Calculated properties

1. Rb3LuF6 (C2/c, #15): r²SCAN heat of formation -3.5 eV per atom